DFT results

pristine (001) facet of m-HfO₂, Cl atom (bonded to Hf, and to 2 Hf of the surface) of intact adsorbed HfCl4, coverage 0.95 × 10¹⁴ cm⁻² by r2SCAN ΔSCF on r2SCAN+rVV10 geometries (remark: its lab check passed, but had no case like this; the surface is metastable, as it has a lower form; partly dissociated, with a bond stretched by over 18%; a bond of the surface opens) -> Cl 2p3/2 binding energy (referenced to the vacuum level of the adsorbate-free surface, calibrated to one measured line) 205.02 eV
clean GaAs(110), Cl atom (bonded to Ti, and to Ga of the surface; one of 2 alike) of intact adsorbed TiCl4, coverage 0.74 × 10¹⁴ cm⁻² by r2SCAN ΔSCF on r2SCAN+rVV10 geometries (remark: its lab check passed, but had no case like this) -> Cl 2p3/2 binding energy (referenced to the vacuum level of the adsorbate-free surface, calibrated to one measured line) 203.75 eV
bare TiN(100), Cl atom (in Cl3Zr; bonded to Zr, and to Ti of the surface; one of 3 alike) of the adsorbed product of the step ZrCl4 → ZrCl3* + Cl*, coverage 0.86 per nm² by PBEsol ΔSCF on r2SCAN+rVV10 geometries (remark: its lab check passed, but had no case like this; the product may have lower forms) -> Cl 2p3/2 BE (vs. EF, one-point calibration to experiment) 199.52 eV
Si0.5Ge0.5(100)-(2×1), with one Cl on each dimer atom, surface Cl atom (bonded to Si of the adsorbate; 2.4 Å above the adsorbate-free surface's top heavy atom) beside reacted trisilylamine (split into ClH8NSi3 (with Cl from the slab, with no bond to the surface) and H (on Ge)), coverage 0.82 per nm² by HSE06 ΔSCF on r2SCAN+rVV10 geometries (remark: its lab check passed, but had no case like this; one random arrangement of the alloy; other products may be lower) -> Cl 2p3/2 binding energy (referenced to the vacuum level of the adsorbate-free surface, calibrated to one measured line) 204.97 eV
pristine palladium (111) substrate, Cl atom (bonded to 3 Pd of the surface) of reacted SiCl4 (split into Cl3Si (on Pd) and Cl (on Pd)), coverage 0.95 × 10¹⁴ cm⁻² by RPBE ΔSCF on r2SCAN+rVV10 geometries (remark: its lab check passed, but had no case like this; other products may be lower) -> Cl 2p3/2 BE (vs. EF, one-point calibration to experiment) 198.09 eV
(0001)-oriented hexagonal La₂O₃ with a hydroxylated surface carrying 10.0 OH sites per nm², Cl atom (in Cl3Ti; bonded to Ti, and to La of the surface; accepting 2 H bonds from O; one of 2 alike) of the adsorbed product of the step O-H* + TiCl4 → O-TiCl3* + HCl, coverage 0.83 × 10¹⁴ cm⁻² by HSE06 ΔSCF on r2SCAN+rVV10 geometries (remark: its lab check passed, but had no case like this; one of several forms of this termination; the surface is metastable, as it has a lower form; the product may have lower forms; a little less sure, as it converged slowly) -> Cl 2p3/2 binding energy (referenced to the vacuum level of the adsorbate-free surface, calibrated to one measured line) 202.07 eV
pristine tantalum (110) substrate, Cl atom (in Cl4Ta; bonded to Ta, and to Ta of the surface; one of 2 alike) of the adsorbed product of the step TaCl5 → TaCl4* + Cl*, coverage 0.81 × 10¹⁴ cm⁻² by RPBE ΔSCF on r2SCAN+rVV10 geometries (remark: its lab check passed, but had no case like this; the product may have lower forms) -> Cl 2p3/2 BE (vs. EF, one-point calibration to experiment) 199.22 eV
bare β-Si₃N₄ (0001) surface, Cl atom (bonded to Si of the surface; one of 2 alike) of reacted Cl2 (split into 2 × Cl (on Si)), coverage 0.67 × 10¹⁴ cm⁻² by HSE06 ΔSCF on r2SCAN+rVV10 geometries (remark: its lab check passed, but had no case like this; the surface is metastable, as it has a lower form; other products may be lower) -> Cl 2p3/2 binding energy (referenced to the vacuum level of the adsorbate-free surface, calibrated to one measured line) 204.75 eV
OH/H-terminated Si(100)-(2×1) (one of each per dimer, all OH on the same side of the dimer row), Cl atom (bonded to Si of the surface) of reacted GeCl4 (split into Cl3Ge (on Si) and Cl (on Si)), coverage 0.85 × 10¹⁴ cm⁻² by PBEsol ΔSCF on r2SCAN+rVV10 geometries (remark: its lab check passed, but had no case like this; the surface is metastable, as it has a lower form; includes a rearrangement of the slab; other products may be lower) -> Cl 2p3/2 binding energy (referenced to the vacuum level of the adsorbate-free surface, calibrated to one measured line) 203.65 eV
bare wurtzite ZnO(10-10), Cl atom (in Cl3Si; bonded to Si, and to Zn of the surface; Cl-Si 2.17 Å, Cl-surface Zn 2.42 Å) of the adsorbed product of the step Si2Cl6 → SiCl3* + SiCl3* (SiCl3 = trichlorosilyl), coverage 0.75 per nm² by PBEsol ΔSCF on r2SCAN+rVV10 geometries (remark: its lab check passed, but had no case like this; the product may have lower forms) -> Cl 2p3/2 binding energy (referenced to the vacuum level of the adsorbate-free surface, calibrated to one measured line) 204.82 eV
bare AlN(10-10), Cl atom (bonded to N of the surface) of reacted Cl2 (split into Cl (on Al) and Cl (on N)), coverage 1.08 per nm² by PBEsol ΔSCF on r2SCAN+rVV10 geometries (remark: its lab check passed, but had no case like this; other products may be lower; less sure, as electrons probably drifted into a level that the hole pulls down) -> Cl 2p3/2 binding energy (referenced to the vacuum level of the adsorbate-free surface, calibrated to one measured line) 205.53 eV
cubic (zinc-blende) ZnS(110) with a 1:1 H₂S:top-layer Zn ratio, one third of the H₂S split to SH + H, Cl atom (in Cl5Si2; bonded to Si; accepting an H bond from S; one of 5 alike) of the adsorbed product of the step S-H* + Si2Cl6 → S-Si(SiCl3)Cl2* + HCl (SiCl3 = trichlorosilyl), coverage 0.82 × 10¹⁴ cm⁻² by r2SCAN ΔSCF on r2SCAN+rVV10 geometries (remark: its lab check passed, but had no case like this; the surface is metastable, as it has a lower form; the product may have lower forms) -> Cl 2p3/2 binding energy (referenced to the vacuum level of the adsorbate-free surface, calibrated to one measured line) 204.79 eV
bare β-Ga₂O₃ (010) surface, Cl atom (bonded to Hf; Cl-Hf 2.36 Å) of intact adsorbed HfCl4, coverage 0.73 × 10¹⁴ cm⁻² by r2SCAN ΔSCF on r2SCAN+rVV10 geometries (remark: its lab check passed, but had no case like this; the surface is metastable, as it has a lower form; at best metastable, as a reacted form is lower; a bond of the surface opens) -> Cl 2p3/2 binding energy (referenced to the vacuum level of the adsorbate-free surface, calibrated to one measured line) 204.08 eV
pristine (001) facet of C54-type TiSi₂, Cl atom (bonded to Ti of the surface; one of 2 alike) of reacted SOCl2 (split into S (on Si and Ti), O (on Si and Ti) and 2 × Cl (on Ti)), coverage 0.64 × 10¹⁴ cm⁻² by RPBE ΔSCF on r2SCAN+rVV10 geometries (remark: its lab check passed, but had no case like this; the thin slab distorts; the surface is metastable, as it has a lower form; other products may be lower) -> Cl 2p3/2 BE (vs. EF, one-point calibration to experiment) 197.97 eV
hydroxylated α-Al₂O₃ (0001) facet with bridge-bonded OH at a surface concentration of 15.3/nm², Cl atom (in Cl2Si; bonded to Si; accepting an H bond from O; Cl-Si 2.23 Å) of the adsorbed product of the step O-H* + O-SiCl3* → (O)2SiCl2* + HCl (earlier: SiCl4 binds at O-H and loses Cl as HCl), coverage 0.73 × 10¹⁴ cm⁻² by HSE06 ΔSCF on r2SCAN+rVV10 geometries (remark: its lab check passed, but had no case like this; the product may have lower forms) -> Cl 2p3/2 binding energy (referenced to the vacuum level of the adsorbate-free surface, calibrated to one measured line) 202.59 eV
CoSi₂(111) (bare, Si-Co-Si termination), Cl atom (in Cl2OW; bonded to W) of reacted WOCl4 (split into Cl2OW (on Co and Si), Cl (on Si) and Cl (on Co and Si)), coverage 0.91 × 10¹⁴ cm⁻² by RPBE ΔSCF on r2SCAN+rVV10 geometries (remark: its lab check passed, but had no case like this; other products may be lower) -> Cl 2p3/2 BE (vs. EF, one-point calibration to experiment) 197.98 eV
bare Cu2O(111), Cl atom (in Cl3Si; bonded to Si, and to Cu of the surface) of reacted SiCl4 (split into Cl3Si (on Cu and O) and Cl (on Cu)), coverage 0.81 per nm² by PBEsol ΔSCF on r2SCAN+rVV10 geometries (remark: its lab check passed, but had no case like this; another termination may be more stable; the surface is metastable, as it has a lower form; includes a rearrangement of the slab; other products may be lower; less sure, as electrons probably drifted into a level that the hole pulls down) -> Cl 2p3/2 binding energy (referenced to the vacuum level of the adsorbate-free surface, calibrated to one measured line) 205.81 eV
hydroxylated rutile SnO2(110), with 4.7 terminal OH and 4.7 bridging OH per nm², Cl atom (in Cl3Ti; bonded to Ti; one of 2 alike) of the adsorbed product of the step O-H* + TiCl4 → O-TiCl3* + HCl, coverage 0.78 per nm² by PBEsol ΔSCF on r2SCAN+rVV10 geometries (remark: its lab check passed, but had no case like this; the product may have lower forms) -> Cl 2p3/2 binding energy (referenced to the vacuum level of the adsorbate-free surface, calibrated to one measured line) 203.20 eV
pristine cobalt (0001) substrate, Cl atom (bonded to Hf, and to 3 Co of the surface; one of 2 alike) of intact adsorbed HfCp2Cl2, coverage 1.19 × 10¹⁴ cm⁻² by r2SCAN ΔSCF on r2SCAN+rVV10 geometries (remark: its lab check passed, but had no case like this) -> Cl 2p3/2 BE (vs. EF, one-point calibration to experiment) 199.47 eV
pristine tungsten (110) substrate, Cl atom (bonded to 3 W of the surface; one of 3 alike) of reacted NbCl5 (split into Cl2Nb (on W) and 3 × Cl (on W)), coverage 0.88 × 10¹⁴ cm⁻² by r2SCAN ΔSCF on r2SCAN+rVV10 geometries (remark: its lab check passed, but had no case like this; other products may be lower) -> Cl 2p3/2 BE (vs. EF, one-point calibration to experiment) 199.46 eV
pristine rhodium (111) substrate, Cl atom (in Cl3Si; bonded to Si, and to Rh of the surface; one of 2 alike) of the adsorbed product of the step SiCl4 → SiCl3* + Cl*, coverage 1.01 × 10¹⁴ cm⁻² by RPBE ΔSCF on r2SCAN+rVV10 geometries (remark: its lab check passed, but had no case like this; the product may have lower forms) -> Cl 2p3/2 BE (vs. EF, one-point calibration to experiment) 199.06 eV
clean, distorted cubic TaN(100) surface, Cl atom (bonded to Si, and to Ta of the surface; one of 3 alike) of intact adsorbed SiCl4, coverage 0.65 × 10¹⁴ cm⁻² by r2SCAN ΔSCF on r2SCAN+rVV10 geometries (remark: its lab check passed, but had no case like this; the thin slab distorts; the surface is metastable, as it has a lower form; partly dissociated, with a bond stretched by over 18%; the slab is probably too thin, so it may be 0.4 eV off; at best metastable, as a reacted form is lower) -> Cl 2p3/2 BE (vs. EF, one-point calibration to experiment) 199.32 eV